Computed values

crystal, case, method, ΔE_PBE vs. competing-phase mixture [meV/atom]
D03 Ni3Sb, compare: mixture, PBE against the same mixture, 41